First-principles data

When CdF<sub>6</sub>Rh in #163 is calculated with MACE-MPA-0 (machine-learned potential) (remark: without LO-TO splitting), the highest Γ-point phonon frequency is 598 cm⁻¹. We ran PET-OMAD-S (machine-learned potential) on Al<sub>5</sub>Ga<sub>3</sub>P<sub>6</sub>Sb<sub>2</sub> in #8 (remark: without LO-TO splitting) and found that its highest Γ-point phonon frequency is 439 cm⁻¹. When MgS<sub>3</sub>Y<sub>2</sub> in #164 is calculated with DFT (PBEsol) (remark: without LO-TO splitting), the highest Γ-point phonon frequency is 349 cm⁻¹. We ran MACE-MPA-0 (machine-learned potential) on Sr3Pb2O7 in I4/mmm (remark: without LO-TO splitting) and found that its highest Γ-point phonon frequency is 599 cm⁻¹. We ran PET-OMat-S (machine-learned potential) on Cr<sub>3</sub>N<sub>5</sub>Nb<sub>2</sub> in #187 (remark: without LO-TO splitting) and found that its highest Γ-point phonon frequency is 609 cm⁻¹. We ran DFT (r2SCAN) on Ti2FeN in P63/mmc (remark: doubtful; without LO-TO splitting) and found that its highest Γ-point phonon frequency is 558 cm⁻¹. We ran SevenNet-0 (machine-learned potential) on Na<sub>2</sub>NbS<sub>4</sub>V in #187 (remark: without LO-TO splitting) and found that its highest Γ-point phonon frequency is 388 cm⁻¹. When unstrained TlCl (Pm-3m) is measured, the zone-centre TO phonon is 63 cm⁻¹ (infrared reflectivity oscillator fit). When rock-salt TlCl in Fm-3m (+1% biaxial strain in the (110) plane) is calculated with hybrid DFT (HSE06) (remark: without LO-TO splitting), the highest Γ-point phonon frequency is 62 cm⁻¹. When Ag<sub>4</sub>O<sub>5</sub>Se in #87 is calculated with PET-OMAD-S (machine-learned potential) (remark: without LO-TO splitting), the highest Γ-point phonon frequency is 581 cm⁻¹. When CsCd4N2As in P4/mmm is calculated with DFT (PBEsol) (remark: without LO-TO splitting), the highest Γ-point phonon frequency is 323 cm⁻¹. When I<sub>6</sub>SnTl<sub>2</sub> in #225 is calculated with SevenNet-l3i5 (machine-learned potential) (remark: without LO-TO splitting), the highest Γ-point phonon frequency is 145 cm⁻¹. We ran PET-OMAD-S (machine-learned potential) on AgZn<sub>5</sub> in #216 (remark: without LO-TO splitting) and found that its highest Γ-point phonon frequency is 332 cm⁻¹. We ran MACE-MPA-0 (machine-learned potential) on Fe<sub>2</sub>HfIn in #123 (remark: without LO-TO splitting) and found that its highest Γ-point phonon frequency is 218 cm⁻¹. We ran DFT (PBEsol) on chalcopyrite lithium aluminum telluride (remark: without LO-TO splitting) and found that its highest Γ-point phonon frequency is 336 cm⁻¹. When C<sub>4</sub>HClN<sub>2</sub>S<sub>2</sub> in #14 is calculated with r2SCAN+D3(BJ) (remark: without LO-TO splitting), the highest Γ-point phonon frequency is 3171 cm⁻¹. When Al<sub>4</sub>As<sub>2</sub>GaSb<sub>3</sub> in #119 is calculated with DFT (PBEsol) (remark: without LO-TO splitting), the highest Γ-point phonon frequency is 352 cm⁻¹.